{"formula": "CHCHCHCHCH adsorbed on Si-terminated NiSi2(111)", "xc": "rev-vdW-DF2", "remark": "this method missed its lab check", "E_form using CH4 gas and H2 gas as references [eV]": 5.63}
{"formula": "aqueous [GaF4(H2O)2]⁻", "case": "octahedral, singlet", "xc": "ωB97M-V/SMD//B3LYP-D4 with no outer waters", "ε_HOMO [eV]": -11.755, "ε_LUMO (orbital may be diffuse) [eV]": 0.581, "continuum solvation energy [kJ/mol]": -389.4, "dipole moment relative to the centre of mass [D]": 14.26}
{"formula": "single Ru atom on S-deficient freestanding monolayer 1H-WS2, two neighbouring S atoms removed from the top surface", "xc": "RPBE on r²SCAN+rVV10 geometries", "remark": "the same calculation in r2SCAN+rVV10 missed its lab check", "E_sheet + E_free atom − E_sheet+atom at the most stable site [eV]": 4.25, "energy at the penetration transition state, referenced to the free atom [eV]": -0.56, "ΔE_min (ref. adatom on pristine sheet) [eV]": -2.32, "energy of the penetration transition state referenced to the adatom on the pristine sheet [eV]": 1.37}
{"formula": "hydroxylated monoclinic ZrO2(-111) with 4.5 bridging OH nm⁻²", "case": "reaction O-H* + MoO2Cl2 → O-MoO2Cl* + HCl at a full inhibitor layer of bis(dimethylamino)dimethylsilane (bound by SiMe2(NMe2)2 + H* → SiC4H12N* + C2H7N; 2.3 per nm²), less one molecule per cell,, lateral cell area 1.33 nm², under 10 Pa of gas", "xc": "transition-state theory on r²SCAN+rVV10", "remark": "not checked against measurements; from a constrained structure, not a true saddle; the true top may be higher; with estimated vibrations", "log₁₀ of the net reaction rate per surface site (s⁻¹) at 250 °C, side reactions ignored": 4.2, "log₁₀ of the net reaction rate per surface site (s⁻¹) at 400 °C, side reactions ignored": 4.2, "log₁₀ of the net reaction rate per surface site (s⁻¹) at 550 °C, side reactions ignored": 4.1}
{"formula": "reaction MoCp(CO)2(NO)* + O* → Mo(CO)2(NO)* + cyclo[CH(O)CHCHCHCH]* on Mo(110)", "xc": "harmonic transition-state theory on optB88-vdW//rev-vdW-DF2", "remark": "the same calculation in rev-vdW-DF2 missed its lab check on barriers; the path may rise further; only an estimate, as no saddle converged", "log10 k_fwd (s⁻¹ per site, unit coverages) at 200 °C": -38.2, "log10 k_fwd (s⁻¹ per site, unit coverages) at 300 °C": -29.0, "log10 k_fwd (s⁻¹ per site, unit coverages) at 400 °C": -22.6, "log10 of the site-normalized backward rate constant in s⁻¹ at unit coverages, 300 °C": -12.4}
{"formula": "(0001)-oriented β-Si3N4 functionalized with OH (6.0 nm⁻²) and NH (6.0 nm⁻²)", "case": "ordered monolayer of the silanetriol C4H12O3Si (O-H* + R-Si(OH)3 → O-Si(OH)2R* + H2O, R = butyl)", "xc": "rev-vdW-DF2", "remark": "this kind of calculation missed its lab check; the silanes aren't cross-linked", "packing density with the lower energy per molecule (2 vs. 4) [molecules/nm²]": 2.00}
{"formula": "P substituting for Al at the coincidence interface of Al3Sc(111) with Ru(0001)", "case": "substituting for Al 1.4 Å from the interface plane, one solute atom per 0.87 nm², matched at 3:13 surface cells, rotated by 16.1°, Ru strained by 2.7% and 2.7%", "xc": "r²SCAN", "remark": "not checked against measurements; an idealized interface, with no sites tried inside the Ru", "energy of the segregated solute minus that of the solute on a substitutional site in bulk Al3Sc [eV]": -0.55}
{"formula": "amorphous indium gallium zinc oxide with an atomic ratio of In:Ga:Zn = 4:2:3", "case": "O atom (bonded to 3 In and 1 Zn; 2.47 Å from the defect) at interstitial H (charge -1; as H on metal; nearest metals Ga at 1.8 Å, In at 1.8 Å, Zn at 2.5 Å, In at 2.8 Å and Ga at 2.8 Å)", "xc": "LAK on r²SCAN geometries", "remark": "such values missed their lab check; a learned potential made the glass; usually not the lowest form at this charge", "¹⁷O NMR quadrupolar coupling parameter C_Q [MHz]": 1.66}
{"formula": "a-InGaZnO4 functionalized with OH at 6.9 groups/nm²", "case": "surface Zn atom (bonded to H and 3 O; 3.4 Å below the adsorbate-free surface's top heavy atom) beside intact adsorbed SiHCl3, areal coverage of 0.86 per square nanometer", "xc": "r²SCAN ΔSCF on r²SCAN+rVV10 geometries", "remark": "its lab check passed, but had no case like this; one small patch, and a learned potential made the glass; the surface is metastable, as it has a lower form; at best metastable, as a reacted form is lower; a bond of the surface opens", "ΔBE(Zn 2p3/2) vs. the substrate peak [eV]": 0.24, "Zn 2p3/2 BE shift from the substrate line (initial-state part only) [eV]": 0.39, "ΔBE_final(Zn 2p3/2) vs. substrate peak [eV]": -0.15}
{"formula": "AlN:Gd (33.3 cat%), layered hexagonal structure with the layers fixed flat", "case": "wz (0001) in-plane lattice, ε∥ = 0%, 1 SQS, Al32Gd16N48", "xc": "r²SCAN", "remark": "not checked against measurements", "lattice parameter a [Å]": 3.356, "c-axis length [Å]": 5.149}
{"formula": "Cl2-adsorbed α-quartz SiO2 (0001) surface, 9.7 geminal silanol groups/nm²", "case": "0.70 intact molecules per nm²", "xc": "HSE06-D3//r²SCAN+rVV10", "remark": "the same calculation in r2SCAN+rVV10 missed its lab check", "adsorption energy E_ads (negative = exothermic) [eV]": -0.24}
{"formula": "the reaction H2O* + O* → 2 OH* on Si-terminated C49-TiSi2(021) (axes a < c < b)", "xc": "harmonic transition-state theory on rev-vdW-DF2", "remark": "this method missed its lab check on barriers", "log10 k_fwd (s⁻¹ per site, unit coverages) at 200 °C": 12.3, "log10 k_fwd (s⁻¹ per site, unit coverages) at 300 °C": 12.2, "log10 k_fwd (s⁻¹ per site, unit coverages) at 400 °C": 12.1, "log10 of the site-normalized backward rate constant in s⁻¹ at unit coverages, 300 °C": 4.9}
{"formula": "clean Ir(111) surface", "case": "surface Ir atom (bonded to 9 Ir, and to I of the adsorbate; level with the adsorbate-free surface's top heavy atom; one of 6 alike) beside reacted SiH2I2 (split into SiH (on Ir), H (on Ir) and 2 × I (on Ir)), areal coverage of 0.98 per square nanometer", "xc": "RPBE ΔSCF on r²SCAN+rVV10 geometries", "remark": "its lab check passed, but had no case like this; other products may be lower", "Ir 4f7/2 core-electron binding energy (CEBE) from EF on a scale anchored to one measured line [eV]": 60.45, "ΔBE(Ir 4f7/2) vs. the substrate peak [eV]": -0.36}
{"formula": "HfO2/SiO2 on a (110)-oriented silicon substrate", "case": "O atom (bonded to 1 Si at 1.62 Å and 2 Hf at 2.14 to 2.17 Å; 0.5 Å into the amorphous HfO2 from the SiO2/HfO2 interface nearest the channel's upper face) in a stack", "xc": "PBEsol ΔSCF on HSE06 geometries", "remark": "atoms' shifts narrowly missed their lab check; one small model of the interface; includes this model's interface dipole", "O 1s binding energy shift with respect to the average peak position within the amorphous SiO2 on the upper surface of the channel [eV]": -0.49, "O 1s ΔBE (initial-state part, ref. mean BE inside a-SiO2 on the top side of the channel) [eV]": 0.03, "final-state contribution to the O 1s core-level shift relative to the mean line inside the amorphous SiO2 on the upper face of the channel [eV]": -0.52}
{"formula": "Ti(CH3)Cp2 adsorbed on Al-terminated Al3Ti(110)", "xc": "r²SCAN+rVV10//rev-vdW-DF2", "remark": "the same calculation in rev-vdW-DF2 missed its lab check", "formation energy w.r.t. Ti(s) + CH4(g) + H2(g) [eV]": 11.21}
{"formula": "bixbyite In2O3", "sg": "Ia-3", "case": "interstitial O, charge 0, C1 symmetry, local vibrational mode: the only one, mainly a stretch of O-O", "xc": "RPBE at r²SCAN's lattice", "remark": "its lab check passed, but had no case like this", "wave number within the harmonic approximation [cm⁻¹]": 882}
{"formula": "PO/RhSi(011) (MnP-type, Si-terminated, axes b < a < c)", "xc": "r²SCAN+rVV10//rev-vdW-DF2", "remark": "the same calculation in rev-vdW-DF2 missed its lab check", "formation energy E_f with respect to gaseous H2O, PH3 and H2 [eV]": -1.44}
{"formula": "a shorted capacitor of wurtzite Al0.67Sc0.33N (0001) between Pt(111) electrodes", "case": "8 cation planes thick, ordered alloy with zigzag chains of the rarer cation, fcc Pt strained to fit the film, abrupt single-domain model, with 2/3 N added for each outermost cation at its top interface", "xc": "spin-polarized r²SCAN+rVV10 on geometries relaxed without spin", "remark": "not checked against measurements; an electrode reconstructed", "[E(P↑) − E(P↓)]/A [J m⁻²]": -0.71}
{"formula": "polar orthorhombic (Pca21) Hf0.5Zr0.5O2 with Ce on 6.25% of the cation sites", "case": "(111) film at -2% biaxial strain, one quasi-random Hf15Zr15Ce2O64 cell, single domain, axis 1 the long one and 3 along the polarization as counted from fluorite", "xc": "PBEsol", "remark": "not checked against measurements", "piezoelectric charge constant d33,f of a clamped film, perpendicular to the film plane [pm/V]": -3.77}
{"formula": "HfO2 film on the Si(001) substrate", "case": "model's 3 O atoms bonded to two Si in the amorphous HfO2 in a stack", "xc": "PBEsol on HSE06 geometries", "remark": "atoms' shifts narrowly missed their lab check; one small model of the interface", "mean initial-state O 1s core-level shift (CLS), referenced to the average BE inside the a-HfO2 [eV]": 0.55, "lowest initial-state contribution to the oxygen 1s chemical shift from the mean peak position inside the amorphous HfO2 [eV]": 0.41, "upper end of the range of initial-state O 1s binding-energy shifts from the average line inside the a-HfO2 [eV]": 0.81}
{"formula": "Hf(N(CH3)2)(NH3) adsorbed on Hf/N-terminated HfN(100)", "xc": "rev-vdW-DF2", "remark": "the program warned about an electronic state", "d_min(Hf–N), adsorbate Hf to surface N [Å]": 2.13, "minimum Hf-Hf bond length between adsorbate and surface [Å]": 3.10, "d_min(N–Hf), adsorbate N to surface Hf [Å]": 2.31, "maximum Hf-N bond length within the adsorbate [Å]": 2.33, "C–N bond length in the adsorbate [Å]": 1.47}
{"formula": "an O vacancy near the interface of amorphous Al2O3 on amorphous InGaZn4O7", "case": "0.1 Å into the amorphous Al2O3 from interface 1, total charge +1, reaction: H in the O vacancy → the vacancy + H on a nearby anion", "xc": "r²SCAN", "remark": "one path at one site in one model; only H's modes are counted; not checked against measurements", "zero-point energy correction to the forward activation energy, with hydrogen [eV]": -0.038, "zero-point energy contribution to the forward reaction barrier for deuterium [eV]": -0.027, "zero-point energy correction to the reverse barrier for hydrogen [eV]": -0.182, "ΔZPE of the reverse barrier with deuterium [eV]": -0.128, "change in reaction energy due to zero-point energy, for hydrogen [eV]": 0.144, "change in reaction energy due to zero-point energy, deuterated [eV]": 0.102}
{"formula": "zinc blende Zn0.67Mg0.33O with uncompensated vacancies on 2.08% of the O sites", "case": "stress-free, one quasi-random Zn32Mg16O47 cell", "xc": "r²SCAN+rVV10", "V per cation [Å³]": 23.19}
{"formula": "hydroxylated β-Ga2O3(010) with 5.8 terminal and 5.8 bridging OH/nm²", "case": "reaction (O)2GaEt* + H2O → (O)2Ga(OH)* + C2H6 (co-reactant's ligand exchange; following O-H* + GaEt3 → O-GaEt2* + C2H6 and then O-H* + O-GaEt2* → (O)2GaEt* + C2H6; the grafted Ga is bonded to two O and two OH of the surface), slab model with a 1.37 nm² lateral cell", "xc": "HSE06-D3(BJ)//r²SCAN+rVV10", "remark": "not checked against measurements", "adsorption energy prior to reaction, negative for binding [eV]": -1.05, "energy change on going from the separated reactants to the separated products [eV]": -0.38, "reaction energy ΔE, separated reactants → separated products, at the most favorable site found [eV]": -0.77, "reaction energy from separated reactants to adsorbed products, before desorption [eV]": -0.74, "desorption energy of the gaseous product [eV]": 0.36}
{"formula": "near-surface F diffusion into the Si-terminated Mo3Si(110) slab", "case": "1.5 × 10¹⁴ F atoms/cm², migration from the most favorable site no deeper than 2.15 Å to the most favorable one 2.15–4.3 Å deep", "xc": "rev-vdW-DF2", "remark": "not checked against measurements", "ZPE-uncorrected overall barrier [eV]": 0.54, "ZPE correction to Ea [eV]": 0, "preexponential factor A at 300 °C [s⁻¹]": 3.6e+12}
{"formula": "copper diselenide", "sg": "Pa-3, cubic", "case": "structure optimized with r2SCAN", "xc": "r²SCAN", "ρλ at constant λ [×10⁻¹⁶ Ω m²]": 15.3}
{"formula": "the reaction Ru(dmbd)(CO)3* + O* → Ru(dmbd)(CO)2* + CO2* on Ru(0001) precovered with 7.5 O per nm²", "case": "1.59 nm² cell, dmbd: 2,3-dimethylbutadiene", "xc": "harmonic transition-state theory on rev-vdW-DF2", "remark": "this method missed its lab check on clean surfaces' barriers; an adsorbed state may be short-lived; the barrier may be too high, as the path starts above the reactants' lowest state; only an estimate, as no saddle converged; may be too fast, as any rise to the separated fragments isn't counted", "log10 k_fwd (s⁻¹ per site, unit coverages) at 200 °C": -18.5, "log10 k_fwd (s⁻¹ per site, unit coverages) at 300 °C": -12.8, "log10 k_fwd (s⁻¹ per site, unit coverages) at 400 °C": -8.8}
{"formula": "gaseous CFI3", "case": "name: fluorotriiodomethane", "xc": "ωB97M-V//ωB97X-D3(BJ)", "I 5p contribution to the orbital from which the electron is removed in vertical ionisation [%]": 100, "RMS radius of the orbital vacated by vertical ionization [Å]": 2.5}
{"formula": "HfCp(NMe2)3 adsorbed on a free monolayer of WSe2", "case": "0.66 intact molecules per nm²", "xc": "r²SCAN+rVV10", "energy cost of deforming the surface to its adsorbed geometry [eV]": 0.00, "adsorbate distortion energy [eV]": 0.05, "ΔE_int of the deformed adsorbate and slab [eV]": -0.79, "nonlocal correlation contribution to the adsorption energy (dispersion) [eV]": -0.64}
{"formula": "W(110) with 3.5×10¹⁴ F/cm² on its terrace", "case": "etch step *WO2 + *F → WO2F(g) (the W is an adatom, and takes F from the terrace), periodic surface cell, 1.13 nm² in area", "xc": "rev-vdW-DF2//r²SCAN+rVV10", "remark": "not checked against measurements; a higher saddle may lie on the way", "activation energy [eV]": 0.90, "reverse barrier height referenced to the adsorbed products [eV]": 1.11}
{"formula": "gas-phase reaction SF3 → SF2 + F", "xc": "r²SCAN-D4//PBE0-D3(BJ)", "remark": "not checked against measurements", "bond strength as the dissociation enthalpy at T = 298 K [kJ/mol]": 279.9}
{"formula": "m-hafnium oxide", "case": "point defect Li_Hf, most stable geometry for each charge state", "xc": "DD-r²SCAN", "remark": "not checked against measurements", "ΔV_rel (q = -1, EF = EV) [Å³]": 3.1, "ΔV_rel (q = -1, EF = EC) [Å³]": 1.8, "biaxial strain coefficient of the formation energy ((001) plane, tensile strain positive) in charge state -1, Fermi energy at the valence-band maximum [meV/%]": -15, "formation energy change per unit tensile strain under [100] uniaxial stress, q = -1, EF at the valence band maximum [meV/%]": -102}